Calculated properties

* zinc-blende InAs [F-43m], neutral As vacancy, 32-atom cell: r²SCAN mean outward shift of the defect site's first shell of neighbours -0.265 Å, largest shift of a host atom 0.265 Å
* NbMoS2Se2 [P-6m2], neutral S-on-Se antisite, 24-atom cell, from the pure elements: PET-OMat-S (machine-learned potential) (remark: doubtful: it includes the strain energy of another functional's geometry) formation energy -0.26 eV
* SnSi3 [Fmm2]: r²SCAN shear modulus (Hill average) 40.38 GPa, Young's modulus (Hill average) 102.1 GPa, Poisson's ratio (Hill average) 0.264, Vickers hardness (empirical estimate) 6.098 GPa, longitudinal speed of sound in a polycrystal 6.085 km/s, transverse speed of sound in a polycrystal 3.445 km/s
* ScNbB2 [Pmn2_1], C_B center (site 1 of 2), 1 in 16: r²SCAN density of states within about 0.4 eV of the Fermi level 0.491 states/eV per atom
* LaMnSi [P4/nmm], (100) surface, 8.0 Å film: AM05 (remark: doubtful: it includes the strain energy of another functional's geometry) surface energy 1.36 J/m²
* BiSbTe3 [Cm], two-dimensional crystal, 2 layers: PET-MAD-S 1.6+D3(BJ) (machine-learned potential) cleavage energy 0.33 J/m²
* Ti2CN [P4/mmm], Sn substituting for Ti (next to 2 C and 4 N), 1 in 16: GGA-PBE substitution energy 6.24 eV
* MgPb2SSe2 [P-3m1], neutral H_i center, 24-atom cell, from the pure elements: GGA-PBEsol (remark: doubtful: it includes the strain energy of another functional's geometry) formation energy 1.40 eV
* RuNiGe2 [P4/mmm], (110) facet, 8.5 Å film: GGA-PBE density of states within about 0.2 eV of the Fermi level 0.651 states/eV per atom
* AgAl3 [P-6m2], (11-20) facet, 13.0 Å film: GGA-PBE (remark: doubtful) density of states within about 0.2 eV of the Fermi level 0.468 states/eV per atom
* InGaSSe [P3m1]: PBE+D3 calculated smallest direct gap 0.630 eV
* FeNiB2 [P21/m], (010) surface, 7.5 Å film: r²SCAN (remark: doubtful) electron affinity 5.23 eV
* GaSe [P6_3/mmc]: GGA-PBE density of states within about 0.4 eV of the Fermi level 0.298 states/eV per atom
* Nb, slab cut parallel to the (111) plane, about 10 Å thick, with Ti for the outermost Nb: GGA-PBE density of states within about 0.2 eV of the Fermi level 1.523 states/eV per atom
* Sn3GeO8 [Immm], neutral Va_Sn center (site 1 of 2), 24-atom cell: r²SCAN net spin moment of the cell 4 μB, largest spin moment on one atom 0.548 μB
* BaSrHfTiO6 [Pmmm]: HSE calculated band gap 3.90 eV